Simulation summary

crystal  symmetry  method  remark  highest optical phonon frequency at Γ [cm^-1]
As2SSe2  No. 166  PBEsol+D3(BJ)  without LO-TO splitting  267
AuCuSn3  P-1  PET-OMat-S (machine-learned potential)  without LO-TO splitting  164
Al2LaY  No. 123  PET-MAD-S 1.6 (machine-learned potential)  without LO-TO splitting  219
Ni4P2Sr  No. 65  PET-OMat-S (machine-learned potential)  without LO-TO splitting  391
Cd3ZnS3Se  Cm  PBEsol  without LO-TO splitting  298
Co2Zn2Ga  P4/mbm  r2SCAN  without LO-TO splitting  340
CoGaHfNi  No. 216  PBEsol  without LO-TO splitting  206
Co5Ta  No. 65  PET-OMat-S (machine-learned potential)  without LO-TO splitting  255
CsTe2Ti  No. 15  PBEsol  without LO-TO splitting  300
Pd5Se2  No. 15  MACE-MPA-0 (machine-learned potential)  without LO-TO splitting  171
Cd3Mg2S3Te2  No. 160  PBEsol  without LO-TO splitting  362
Co4PdAl5  P4/mmm  r2SCAN  without LO-TO splitting  426
CrMnV4  No. 123  MACE-MPA-0 (machine-learned potential)  without LO-TO splitting  322
MoPt4  No. 87  MEAM (force field)  without LO-TO splitting  189
Pb4S2SeTe  R-3m  MACE-MPA-0 (machine-learned potential)  without LO-TO splitting  253
Cd3Mg2Se2Te3  No. 119  PBEsol  without LO-TO splitting  290